DFT results

When the (001) surface of ordered MnGa0.25Al0.75 (space group Pmmm, No. 47) (outermost layer MnAl, subsurface MnAl and MnAl) is calculated with r²SCAN, the work function φ is 4.6 eV.

We ran r²SCAN on the (010) surface of Ho2ReB6 (space group Pbam, No. 55) (outermost layer B, subsurface B) and found that its work function φ is 4.7 eV.